Computed values

LaGe3 in R-3m, neutral Ge vacancy (12-fold site), 48-atom cell, Ge-rich by DFT-PBEsol -> energy of formation 0.4 eV